DFT results

| compound | symmetry | system | functional | remark | result |
|---|---|---|---|---|---|
| HfRhGe | P-62m | +3% biaxial strain in the (10-10) plane | PET-OMat-S (machine-learned potential) | - | energy relative to the unstrained cell 22.00 meV/atom; mean in-plane stress, positive in tension 6.737 GPa |
| ordered W0.5Mo0.5SSe | - | isolated sheet, +0.8% biaxial strain in its plane | r2SCAN+rVV10 | - | energy relative to the unstrained cell 2.013 meV/atom; mean in-plane stress, positive in tension 1.308 N/m |
| Al3P2As | P3m1 | -2.4% biaxial strain in the (0001) plane, other dimensions held | MACE-MPA-0 (machine-learned potential) | - | energy relative to the unstrained cell 17.91 meV/atom; mean in-plane stress, positive in tension -5.828 GPa |
| α-quartz SiO2 | P3221 | +2% uniaxial strain along [1-100] | PBE | - | energy relative to the unstrained cell 1.252 meV/atom; uniaxial stress, positive in tension 1.527 GPa |
| ordered Sn0.5Si0.5O2 | P21 | +1.8% shear strain between [100] and [010] | PBEsol | - | energy relative to the unstrained cell 0.289 meV/atom; shear stress 0.342 GPa |
| MnGa4 | Im-3m | +3.6% biaxial strain in the (001) plane | PBEsol | doubtful | energy relative to the unstrained cell 25.07 meV/atom |
| RuNiAl2 | P4/mmm | -3% biaxial strain in the (001) plane, other dimensions held | PET-OMat-S (machine-learned potential) | - | energy relative to the unstrained cell 30.45 meV/atom; mean in-plane stress, positive in tension -13.60 GPa |
| 2H-WSe2 | P63/mmc | -2% biaxial strain in the (0001) plane | r2SCAN+rVV10 | - | energy relative to the unstrained cell 13.50 meV/atom; mean in-plane stress, positive in tension -5.288 GPa |